Simulation summary

Q: What does transition-state theory with Eckart tunneling on r2SCAN-D4//ωB97X-D3(BJ) give for Br + SiH₂I₂ → HBr + SiHI₂ (abstraction, gas phase) (remark: overstated, as the saddle lies below the reactants)?
A: The decadic logarithm of the reaction rate constant in cm³ per molecule per second at 100 °C in the high-pressure limit is -9.6, the decadic logarithm of the reaction rate constant in cm³ per molecule per second at 200 °C in the high-pressure limit is -9.5, the decadic logarithm of the reaction rate constant in cm³ per molecule per second at 300 °C in the high-pressure limit is -9.5 and the decadic logarithm of the reaction rate constant in cm³ per molecule per second at 400 °C in the high-pressure limit is -9.4.

Task: estimate the transition-state theory with Eckart tunneling on r2SCAN-D4//ωB97X-D3(BJ) result for the protolytic elimination of HBr from TaBr₂Cl₃ + HCl to form TaBrCl₄ in the gas phase (remark: the same calculation in ωB97M-V missed its lab check on rates).
Answer: decadic logarithm of the reaction rate constant in cm³ per molecule per second at 100 °C in the high-pressure limit -14.4, decadic logarithm of the reaction rate constant in cm³ per molecule per second at 200 °C in the high-pressure limit -14.2, decadic logarithm of the reaction rate constant in cm³ per molecule per second at 300 °C in the high-pressure limit -14.0 and decadic logarithm of the reaction rate constant in cm³ per molecule per second at 400 °C in the high-pressure limit -13.8

Task: estimate the transition-state theory with Eckart tunneling on PW6B95-D3(BJ)//ωB97X-D3(BJ) result for the gas-phase protolysis W(OH)F5 + H2O → W(OH)2F4 + HF (remark: the same calculation in ωB97M-V missed its lab check on rates).
Answer: decadic logarithm of the reaction rate constant in cm³ per molecule per second at 100 °C in the high-pressure limit -24.2, decadic logarithm of the reaction rate constant in cm³ per molecule per second at 200 °C in the high-pressure limit -22.2, decadic logarithm of the reaction rate constant in cm³ per molecule per second at 300 °C in the high-pressure limit -20.9 and decadic logarithm of the reaction rate constant in cm³ per molecule per second at 400 °C in the high-pressure limit -19.9

Q: What does transition-state theory with Eckart tunneling on r2SCAN-D4//ωB97X-D3(BJ) give for the gas-phase silylation reaction GeH₄ + SiH₂Cl₂ → GeH₃SiHCl₂ + H₂ (remark: not checked against measurements)?
A: The decadic logarithm of the reaction rate constant in cm³ per molecule per second at 100 °C in the high-pressure limit is -45.9, the decadic logarithm of the reaction rate constant in cm³ per molecule per second at 200 °C in the high-pressure limit is -39.0, the decadic logarithm of the reaction rate constant in cm³ per molecule per second at 300 °C in the high-pressure limit is -34.4 and the decadic logarithm of the reaction rate constant in cm³ per molecule per second at 400 °C in the high-pressure limit is -31.1.

Task: estimate the transition-state theory with Eckart tunneling on PBE0-D3(BJ)//ωB97X-D3(BJ) result for the gas-phase insertion WH2Cp2 + GeH2 → WH(GeH3)Cp2 (remark: the same calculation in ωB97M-V missed its lab check on rates; overstated, as the saddle lies below the reactants; may be far slower at low pressure).
Answer: decadic logarithm of the reaction rate constant in cm³ per molecule per second at 100 °C in the high-pressure limit -9.5, decadic logarithm of the reaction rate constant in cm³ per molecule per second at 200 °C in the high-pressure limit -9.5, decadic logarithm of the reaction rate constant in cm³ per molecule per second at 300 °C in the high-pressure limit -9.8 and decadic logarithm of the reaction rate constant in cm³ per molecule per second at 400 °C in the high-pressure limit -10.2

Q: What does transition-state theory with Eckart tunneling on PBE0-D3(BJ)//ωB97X-D3(BJ) give for the metathesis reaction Sn(CH₃)₄ + GeH₄ → SnH(CH₃)₃ + GeH₃CH₃ in the gas phase (remark: not checked against measurements)?
A: The decadic logarithm of the reaction rate constant in cm³ per molecule per second at 100 °C in the high-pressure limit is -51.0, the decadic logarithm of the reaction rate constant in cm³ per molecule per second at 200 °C in the high-pressure limit is -42.9, the decadic logarithm of the reaction rate constant in cm³ per molecule per second at 300 °C in the high-pressure limit is -37.6 and the decadic logarithm of the reaction rate constant in cm³ per molecule per second at 400 °C in the high-pressure limit is -33.8.

Task: estimate the transition-state theory with Eckart tunneling on PBE0-D3(BJ)//ωB97X-D3(BJ) result for the gas-phase oxidative addition RhH(CO)3 + HF → RhH2F(CO)3 (remark: the same calculation in ωB97M-V missed its lab check on rates; may be far slower at low pressure).
Answer: decadic logarithm of the reaction rate constant in cm³ per molecule per second at 100 °C in the high-pressure limit -32.5, decadic logarithm of the reaction rate constant in cm³ per molecule per second at 200 °C in the high-pressure limit -28.4, decadic logarithm of the reaction rate constant in cm³ per molecule per second at 300 °C in the high-pressure limit -25.7 and decadic logarithm of the reaction rate constant in cm³ per molecule per second at 400 °C in the high-pressure limit -23.8

Q: What does transition-state theory with Eckart tunneling on ωB97M-V//ωB97X-D3(BJ) give for the oxidative addition reaction MoI₄ + CH₄ → MoH(CH₃)I₄ in the gas phase (remark: this method missed its lab check on rates; needs a change of spin, so may be far slower; may be far slower at low pressure; a path in another spin may be far faster)?
A: The common logarithm of the limiting high-pressure second-order rate constant in cm³/(molecule·s) at 100 °C via the singlet pathway is -43.9, the common logarithm of the limiting high-pressure second-order rate constant in cm³/(molecule·s) at 200 °C via the singlet pathway is -37.3, the common logarithm of the limiting high-pressure second-order rate constant in cm³/(molecule·s) at 300 °C via the singlet pathway is -32.9 and the common logarithm of the limiting high-pressure second-order rate constant in cm³/(molecule·s) at 400 °C via the singlet pathway is -29.8.

Q: What does transition-state theory with Eckart tunneling on ωB97M-V//ωB97X-D3(BJ) give for the gas-phase ligand exchange Co(acac)2 + BCl₃ → Co(acac)Cl + BCl₂OC(CH₃)(CHC(CH₃)(O)) (acac: acetylacetonate) (remark: not checked against measurements; overstated, as the saddle lies below the reactants)?
A: The decadic logarithm of the reaction rate constant in cm³ per molecule per second at 100 °C in the high-pressure limit is -10.9, the decadic logarithm of the reaction rate constant in cm³ per molecule per second at 200 °C in the high-pressure limit is -11.7, the decadic logarithm of the reaction rate constant in cm³ per molecule per second at 300 °C in the high-pressure limit is -12.3 and the decadic logarithm of the reaction rate constant in cm³ per molecule per second at 400 °C in the high-pressure limit is -12.6.

Q: What does transition-state theory with Eckart tunneling on PW6B95-D3(BJ)//ωB97X-D3(BJ) give for the protonolysis channel of the gas-phase Al(CH₃)₂Cl + (CH₃)₃CNH₂ reaction leading to Al((CH₃)₃CNH)(CH₃)Cl + CH₄ (remark: the same calculation in ωB97M-V missed its lab check on rates)?
A: The decadic logarithm of the reaction rate constant in cm³ per molecule per second at 100 °C in the high-pressure limit is -17.1, the decadic logarithm of the reaction rate constant in cm³ per molecule per second at 200 °C in the high-pressure limit is -16.8, the decadic logarithm of the reaction rate constant in cm³ per molecule per second at 300 °C in the high-pressure limit is -16.6 and the decadic logarithm of the reaction rate constant in cm³ per molecule per second at 400 °C in the high-pressure limit is -16.4.

Task: estimate the transition-state theory with Eckart tunneling on ωB97M-V//ωB97X-D3(BJ) result for the protolytic elimination of HF from TiF₄ + CH₃CH₂OH to form Ti(CH₃CH₂O)F₃ in the gas phase (remark: this method missed its lab check on rates).
Answer: decadic logarithm of the reaction rate constant in cm³ per molecule per second at 100 °C in the high-pressure limit -16.7, decadic logarithm of the reaction rate constant in cm³ per molecule per second at 200 °C in the high-pressure limit -16.2, decadic logarithm of the reaction rate constant in cm³ per molecule per second at 300 °C in the high-pressure limit -15.8 and decadic logarithm of the reaction rate constant in cm³ per molecule per second at 400 °C in the high-pressure limit -15.6

Task: estimate the transition-state theory with Eckart tunneling on r2SCAN-D4//ωB97X-D3(BJ) result for the gas-phase protolysis Co(EtCp)2 + HCl → Co(EtCp)Cl + EtCpH (EtCpH: 1-ethylcyclopentadiene) (remark: the same calculation in ωB97M-V missed its lab check on rates; part of the path wasn't followed, so the barrier may be higher; needs a change of spin, so may be far slower).
Answer: log₁₀(k_∞/cm³ molecule⁻¹ s⁻¹) at 100 °C for the quartet pathway -24.3, log₁₀(k_∞/cm³ molecule⁻¹ s⁻¹) at 200 °C for the quartet pathway -21.8, log₁₀(k_∞/cm³ molecule⁻¹ s⁻¹) at 300 °C for the quartet pathway -20.2 and log₁₀(k_∞/cm³ molecule⁻¹ s⁻¹) at 400 °C for the quartet pathway -19.1

Task: estimate the transition-state theory with Eckart tunneling on PBE0-D3(BJ)//ωB97X-D3(BJ) result for the gas-phase abstraction Ta(CH3O)5 + CH3 → Ta(CH3O)4(HCHO) + CH4 (remark: not checked against measurements).
Answer: decadic logarithm of the reaction rate constant in cm³ per molecule per second at 100 °C in the high-pressure limit -16.7, decadic logarithm of the reaction rate constant in cm³ per molecule per second at 200 °C in the high-pressure limit -16.2, decadic logarithm of the reaction rate constant in cm³ per molecule per second at 300 °C in the high-pressure limit -15.7 and decadic logarithm of the reaction rate constant in cm³ per molecule per second at 400 °C in the high-pressure limit -15.4

Q: What does transition-state theory with Eckart tunneling on r2SCAN-D4//ωB97X-D3(BJ) give for the protolytic elimination of HF from ZrF₃I + HI to form ZrF₂I₂ in the gas phase (remark: the same calculation in ωB97M-V missed its lab check on rates)?
A: The decadic logarithm of the reaction rate constant in cm³ per molecule per second at 100 °C in the high-pressure limit is -16.8, the decadic logarithm of the reaction rate constant in cm³ per molecule per second at 200 °C in the high-pressure limit is -16.0, the decadic logarithm of the reaction rate constant in cm³ per molecule per second at 300 °C in the high-pressure limit is -15.5 and the decadic logarithm of the reaction rate constant in cm³ per molecule per second at 400 °C in the high-pressure limit is -15.1.

Task: estimate the transition-state theory with Eckart tunneling on r2SCAN-D4//ωB97X-D3(BJ) result for the protolytic elimination of CH₄ from Sn(CH₃)₄ + N₂H₄ to form Sn(NH₂NH)(CH₃)₃ in the gas phase (remark: the same calculation in ωB97M-V missed its lab check on rates).
Answer: decadic logarithm of the reaction rate constant in cm³ per molecule per second at 100 °C in the high-pressure limit -34.1, decadic logarithm of the reaction rate constant in cm³ per molecule per second at 200 °C in the high-pressure limit -29.7, decadic logarithm of the reaction rate constant in cm³ per molecule per second at 300 °C in the high-pressure limit -26.8 and decadic logarithm of the reaction rate constant in cm³ per molecule per second at 400 °C in the high-pressure limit -24.7

Task: estimate the transition-state theory with Eckart tunneling on ωB97M-V//ωB97X-D3(BJ) result for gas-phase MoOCl₃ + HN(CH₃)₂ ⟶ MoO(N(CH₃)₂)Cl₂ + HCl (remark: this method missed its lab check on rates; the pair may be trapped as a complex).
Answer: decadic logarithm of the reaction rate constant in cm³ per molecule per second at 100 °C in the high-pressure limit -17.6, decadic logarithm of the reaction rate constant in cm³ per molecule per second at 200 °C in the high-pressure limit -17.1, decadic logarithm of the reaction rate constant in cm³ per molecule per second at 300 °C in the high-pressure limit -16.7 and decadic logarithm of the reaction rate constant in cm³ per molecule per second at 400 °C in the high-pressure limit -16.4